First-principles data

LAK run on tetragonal BiOBr in P4/nmm, -4.5% biaxial strain in the (001) plane (remark: doubtful) finished: hole conductivity effective mass (directional harmonic mean) = 1.361 m0
DFT-r2SCAN run on Cs4RbAgO2Se in P4/mmm (remark: doubtful) finished: hole conductivity effective mass (directional harmonic mean) = 1.669 m0
DFT-PBEsol run on Mg₂Mn₂S₃Se in C2/m finished: hole conductivity effective mass (directional harmonic mean) = 0.588 m0, largest on-site spin moment = 4.122 Bohr magnetons
DFT-PBEsol run on Cs2LiNF6 in Fm-3m, at 9 GPa (remark: doubtful) finished: hole conductivity effective mass (directional harmonic mean) = 2.067 m0
MGGAC run on Cs₂UO₂Cl₄ in C2/m, +0.75% biaxial strain parallel to (001) (remark: doubtful) finished: hole conductivity effective mass (directional harmonic mean) = 5.895 m0
DFT-r2SCAN run on α-AgSbS₂ in C2/c, +1.2% biaxial strain parallel to (100) finished: hole conductivity effective mass (directional harmonic mean) = 1.079 m0, ΔE vs. the undeformed cell = 0.679 meV/atom, average in-plane normal stress (+ tensile, − compressive) = 0.401 GPa
LAK run on InAl₃AsSb₃ in R3m finished: hole conductivity effective mass (directional harmonic mean) = 0.193 m0
WC run on Li₂CdSTe in P3m1 finished: hole conductivity effective mass (directional harmonic mean) = 0.343 m0
DFT-PBEsol run on HfZr₂O₆ in P-3m1 finished: hole conductivity effective mass (directional harmonic mean) = 0.700 m0
DFT-r2SCAN run on KAgC₂N₂ in R-3m finished: hole conductivity effective mass (directional harmonic mean) = 2.711 m0
DFT-r2SCAN run on Ba₄Hg₂AsP₃ in P1, P1 ordering, 44% unlike pairs finished: hole conductivity effective mass (directional harmonic mean) = 0.298 m0, E − E(Cm order, 44% unlike pairs) = 2.923 meV/atom
DFT-PBEsol run on NaF₂H in R-3m (remark: doubtful) finished: hole conductivity effective mass (directional harmonic mean) = 4.591 m0
DFT-r2SCAN run on tetragonal zircon BiVO4 in I41/amd, +2.4% biaxial strain in the (001) plane finished: hole conductivity effective mass (directional harmonic mean) = 0.857 m0, ΔE vs. the undeformed cell = 8.611 meV/atom, average in-plane normal stress (+ tensile, − compressive) = 4.034 GPa
DFT-PBEsol run on K2AgAsSeS3 in Cm (remark: doubtful) finished: hole conductivity effective mass (directional harmonic mean) = 1.488 m0
DFT-PBEsol run on Zn₂Cd₂S₃Se in Pmm2 finished: hole conductivity effective mass (directional harmonic mean) = 0.276 m0, optical transition energy (median) = 5.544 eV
mBJ run on In3BP3As in Amm2 finished: hole conductivity effective mass (directional harmonic mean) = 0.188 m0
DFT (LDA) run on Mg₃Cd₃Se₄Te₂ in P3m1 finished: hole conductivity effective mass (directional harmonic mean) = 0.277 m0
DFT-r2SCAN run on SrCaY₄O₈ in F-43m, under biaxial strain of -2.4% in the (001) plane, other dimensions fixed (remark: doubtful) finished: hole conductivity effective mass (directional harmonic mean) = 1.524 m0
DFT-r2SCAN run on CaSc₂O₄ in Pnma, +4.5% [010] uniaxial strain, lateral dimensions fixed finished: hole conductivity effective mass (directional harmonic mean) = 1.701 m0, uniaxial tensile stress (negative in compression) = 13.81 GPa
DFT-PBEsol run on high-pressure delta-V₂O₅ finished: hole conductivity effective mass (directional harmonic mean) = 1.782 m0
TM run on RbInAs in C2/m finished: hole conductivity effective mass (directional harmonic mean) = 0.857 m0
DFT-PBEsol run on GdYO₄ in Cm, constrained to the LuYO₄ lattice (remark: doubtful) finished: hole conductivity effective mass (directional harmonic mean) = 2.291 m0
MS1 run on La2Y3ScSe9 in P3m1 finished: hole conductivity effective mass (directional harmonic mean) = 0.455 m0
rVV10 run on C₆H₂₂N₂O₆P₂ in P2₁/c (remark: doubtful) finished: hole conductivity effective mass (directional harmonic mean) = 5.916 m0
SCAN+rVV10 run on wurtzite ZnO in P6₃mc, +1.2% biaxial strain parallel to (10-10) finished: hole conductivity effective mass (directional harmonic mean) = 0.559 m0, ΔE vs. the undeformed cell = 1.909 meV/atom, average in-plane normal stress (+ tensile, − compressive) = 2.264 GPa; vs experiment: unstrained ZnO (wurtzite, P63mc): hole mass 0.59 m_e
DFT-r2SCAN run on Ag₄AlGa₃S₈ in C2 finished: hole conductivity effective mass (directional harmonic mean) = 0.626 m0
r2SCAN+rVV10 run on GeAt₂ in P6₃mc, constrained to the SnAt₂ lattice (remark: doubtful) finished: hole conductivity effective mass (directional harmonic mean) = 0.776 m0
DFT-PBEsol run on Mg₄HgPbSe₄Te₂ in Cm, +1.5% biaxial strain parallel to (010) finished: hole conductivity effective mass (directional harmonic mean) = 0.801 m0, ΔE vs. the undeformed cell = 1.544 meV/atom, average in-plane normal stress (+ tensile, − compressive) = 0.575 GPa
DFT-PBEsol run on CsOsF6 in R-3m, -0.5% uniaxial strain along [1-100] (remark: doubtful) finished: hole conductivity effective mass (directional harmonic mean) = 8.881 m0
SCAN+rVV10 run on Cs₄KCuO₂S in P4/mmm (remark: doubtful) finished: hole conductivity effective mass (directional harmonic mean) = 2.091 m0
DFT (LDA) run on B₂PN in Amm2 finished: hole conductivity effective mass (directional harmonic mean) = 0.700 m0
r2SCAN+D3(BJ) run on C2H12Ga2N2 in P21/c, +0.75% shear strain between [001] and [010] (remark: doubtful) finished: hole conductivity effective mass (directional harmonic mean) = 3.606 m0